{"formula": "CdInGaGeN₄", "sg": "I4̄", "xc": "G₀W₀@r2SCAN (with r2SCAN's spin-orbit coupling added)", "calculated minimum direct band gap (G0W0+SOC) [eV]": 1.72, "calculated difference between the direct and fundamental band gaps (G0W0+SOC) [eV]": 0.00}
{"formula": "Li₄Al₂SbTe₂I₃", "sg": "P4̄m2", "xc": "G₀W₀@r2SCAN (with r2SCAN's spin-orbit coupling added)", "calculated minimum direct band gap (G0W0+SOC) [eV]": 2.70, "calculated difference between the direct and fundamental band gaps (G0W0+SOC) [eV]": 0.00}